DFT results

KTiCd5 (P4/nmm) by r2SCAN => cell volume per atom 26 Å^3/atom
CuMnOSe (Pmmn) by r²SCAN+rVV10 => computed band gap 0.0 eV
TaNb4Fe4Si4 (I4/m), (211) surface by r2SCAN => specific surface energy 2.6 J m-2
ScGa3N4 (P3m1) by r2SCAN => cell volume per atom 11 Å^3/atom
Sn2IrO6 (Pmn21, No. 31) by r²SCAN+rVV10 => mass density 8.44 g cm⁻³, decomposition energy (negative if stable) 10 meV per atom, E_coh 5.13 eV atom⁻¹, density of states at the Fermi energy 0.16 per eV per atom
SiAs2Se7 (P63mc, No. 186) by r²SCAN+rVV10 => cell volume per atom 26 Å^3/atom
La2CuO4 (P21/c, No. 14) by r²SCAN+U => largest local moment 0.62 Bohr magnetons, magnetization 0.00 T, min(E_non-FM) − EFM -0.5 meV per magnetic atom [lab value: La2CuO4 (Cmce): ordered moment 0.5 μB (for Cu, neutron diffraction)]
Sr8ScHfV6O24 (Pm-3m) by r2SCAN => mass density 5.64 g cm⁻³, decomposition energy (negative if stable) 34 meV per atom, E_coh 6.17 eV atom⁻¹, density of states at the Fermi energy 0.19 per eV per atom
BaY3Si2 (P21/m, No. 11) by r2SCAN => largest local moment 0.35 Bohr magnetons, magnetization 0.20 T, magnitude of the spin polarisation P at the Fermi energy 82 %, min(E_non-FM) − EFM 22 meV per magnetic atom
Ca2MnRuO6 (P21/c), (112) surface by r2SCAN => work function φ 5.0 eV
orthorhombic CaMoO3 by r²SCAN+U => computed Eg^dir 1.29 eV
Ba2Sn2Te (R-3m), element: Sn by r2SCAN => ¹¹⁹Sn IS range over all sites 0.00 mm/s, ¹¹⁹Sn QS 0.87 mm/s
HfMo3O6 (R-3, No. 148) by r2SCAN => largest local moment 0.69 Bohr magnetons, min(E_non-FM) − EFM -48 meV per magnetic atom
FeCl2F (Immm, No. 71) by r²SCAN+U+rVV10 => largest local moment 3.84 Bohr magnetons, magnetization 0.00 T, min(E_non-FM) − EFM -97 meV per magnetic atom
Li7CdMn6Se7Br7 (P3, No. 143) by r²SCAN+U+rVV10 => rigidity modulus 10 GPa, modulus of elasticity 27 GPa
BaNiAlSi2 (P-3m1, No. 164) by r2SCAN => net magnetization 0.0 μB/atom
CaRu2O6 (P-31m, No. 162) by r2SCAN => rigidity modulus 49 GPa, modulus of elasticity 129 GPa
Ti7MnAl24 (P4mm, No. 99) by r2SCAN => mass density 3.48 g cm⁻³, decomposition energy (negative if stable) 14 meV per atom, E_coh 4.22 eV atom⁻¹, density of states at the Fermi energy 0.30 per eV per atom
Ag3ScGeO5 (Cmc21) by r2SCAN => mass density 6.61 g cm⁻³, decomposition energy (negative if stable) 36 meV per atom, E_coh 4.63 eV atom⁻¹
Ag2InGaSe4 (I-4, No. 82) by the Wannier-Mott model (on r²SCAN's masses and permittivity) (remark: by the Wannier-Mott model) => computed binding energy of the exciton associated with the optical gap 0.01 eV
CdBeSe2 (Pna21, No. 33) by HSE06 => computed band gap 2.9 eV
NiGeRuO5 (P-1, No. 2) by r²SCAN+U => cell volume per atom 10 Å^3/atom
Mg6Mo2O9 (C2/m, No. 12) by r²SCAN+U => cell volume per atom 10 Å^3/atom
cubic LaCuO3 by r²SCAN+U (remark: not an altermagnet) => degree of spin polarisation of a current flowing in the best direction 0.00 %, maximum altermagnetic spin splitting 0.00 eV, average AM spin splitting 0.000 eV
HfFeSi (P-62m, No. 189) by r2SCAN => bulk modulus 156 GPa
MnFe2C (Pnma, No. 62) by a learned potential, on a structure that the potential relaxed and DFT didn't => V_MLIP (MLIP-relaxed geometry, not DFT-relaxed) 9.49 Å^3/atom, E_f (MLIP energy and geometry, not DFT-relaxed) 0.079 eV atom⁻¹, ΔE_MLIP vs. competing phases (MLIP-relaxed, not DFT-relaxed) 99 meV per atom
YMnC (P42/nnm, No. 134) by r2SCAN => computed band gap 0.0 eV
Pt3AlO2 (P-3m1, No. 164), (0001) face by r2SCAN => specific surface energy 1.4 J m-2
Tb2CdGe2 (P4/mbm) by r2SCAN => formation energy per atom -0.8 eV atom⁻¹
NaVS2 (I-42d, No. 122), (213) face by r2SCAN (remark: perhaps lowered by a distortion) => specific surface energy 0.5 J m-2
BaHfWO6 (Cmmm, No. 65) by r2SCAN => net magnetization 0.0 μB/atom
Ag2HfVO5 (P-3, No. 147) by r²SCAN+U => mass density 6.17 g cm⁻³, decomposition energy (negative if stable) 86 meV per atom, density of states at the Fermi energy 0.04 per eV per atom